Computed values

AlInAs2 (Pmn21) by PBE -> volume 26 A^3/atom